Simulation summary

r2SCAN+rVV10 predicts that an F atom (in C4F6; bonded to C, and to Ta of the surface; one of 2 alike) of reacted octafluorocyclobutane (split into C4F6 (on Ta) and 2 × F (on Ta)) on bare, distorted (100) surface of cubic TaN (θ = 0.65 nm⁻²) (remark: the thin slab distorts; the surface is metastable, as it has a lower form; other products may be lower) has a bond length F-C of 1.39 Å, a bond length F-Ta (to the surface) of 2.43 Å and a height above the adsorbate-free surface's top heavy atom of 1.7 Å.
HSE06 ΔSCF on r2SCAN+rVV10 geometries gives a Ru atom (bonded to 4 O, and to 2 O of the surface) of intact adsorbed RuO4 on clean amorphous InGaZnO4 (θ = 0.86 nm⁻²) (remark: its lab check passed, but had no case like this; one small patch, and a learned potential made the glass; its calibration, in a metal, may not carry over; less sure, as electrons probably drifted into a level that the hole pulls down; functionals disagree widely; less sure for a transition metal in a compound) a core-level Ru 3d5/2 binding energy (from the vacuum level of the adsorbate-free surface, calibrated to one measured line) of 293.95 eV.
r2SCAN+rVV10 gives a Mo atom (in C10H24MoN3; bonded to 3 N, and to 2 O of the surface) of the adsorbed product of the step O-H* + Mo(NtBu)2(NMe2)2 → O-Mo(NtBu)2(NMe2)* + HNMe2 on hydroxylated m-HfO2(-111) with terminal and bridging OH coverages of 2.3 and 2.3 nm⁻² (θ = 0.76 nm⁻²) (remark: the product may have lower forms) a shortest bond length Mo-N of 1.74 Å, a longest bond length Mo-N of 2.09 Å, a shortest bond length Mo-O (to the surface) of 1.86 Å, a longest bond length Mo-O (to the surface) of 2.20 Å and a height above the adsorbate-free surface's top heavy atom of 0.8 Å.
ωB97M-V//r2SCAN+rVV10 gives Si2Cl6 adsorbed on β-Si3N4(0001) with 6.0 F and 6.0 NH per nm² (coverage 0.67 per nm², intact) (remark: not checked against measurements) an adsorption energy (negative if bound) of -0.66 eV.
RPBE on r2SCAN+rVV10 geometries gives a polar Pca2_1 Hf0.5Zr0.5O2(001) slab between two CoAl(110) electrodes held at the same potential (8 cation layers thick, ordered alloy, CsCl-type CoAl strained to match the film, abrupt interfaces, single domain, polarization relative to cubic fluorite) (remark: the same calculation in HSE06 missed its lab check; the electrode is strained by up to 6.9%; sensitive to spin) an electron barrier (interface that the polarization points away from) of 1.23 eV, an electron barrier (interface that the polarization points toward) of 2.01 eV, a hole barrier (interface that the polarization points away from) of 2.95 eV and a hole barrier (interface that the polarization points toward) of 2.16 eV.
HSE gives a Cu substitutional on Ti (Cu_Ti) in Pb2ZrTiO6 (space group R3m, No. 160) (remark: this charge state isn't settled) a distance from the Cu atom to its nearest neighbour, O (charge -3) of 1.84 Å and a displacement of the Cu atom from the lattice site (charge -3) of 0.91 Å.
one-shot HSE06 on r2SCAN+rVV10 orbitals and geometries gives a freestanding anatase (I41/amd) TiO2 (112) slab with 6 cation layers (1 HCl(ads) per side per cell, cell area 29 Å²) (remark: not checked against measurements; sensitive to the arrangement of H; the k-mesh can miss a band edge) an ionisation energy (mean of both faces) of 9.21 eV.
ωB97M-V//r2SCAN+rVV10 gives the reaction C2H5O* + H2O → EtOH + OH* at a full inhibitor layer of ethanol (bound by EtOH + OH* → C2H5O* + H2O; 5.4 per nm²) on amorphous Al2O3 with 7.2 OH/nm² (A = 1.11 nm² per cell) (remark: r2SCAN+rVV10 missed its lab check on layers' densities and losses; one patch of a glass that a learned potential made; the reference surface relaxed to a lower form; the slab has a lower form) an activation barrier (from the adsorbed state) of 0.91 eV, a transition-state energy (relative to the separated reactants) of 0.07 eV, a reaction energy (from the separated reactants to the adsorbed products) of -0.19 eV, a reaction energy (from the separated reactants to the separated products) of 0.21 eV and a desorption energy of the gaseous product of 0.40 eV.